First-principles data

r2SCAN+rVV10 run on Ba2AsF [P4/nmm, tetragonal] finished: calculated minimum direct band gap = 0.66 eV
r2SCAN meta-GGA run on La3ZrSb5 [P6_3/mcm, hexagonal] finished: formation enthalpy = -1.2 eV per atom
r2SCAN+rVV10 run on MgMnO2(OH)2 [P2_1/c, monoclinic] finished: shear modulus G = 113 GPa, Young's modulus = 278 GPa
r2SCAN meta-GGA run on AuSnF8 [Cc, monoclinic] finished: formation enthalpy = -1.8 eV per atom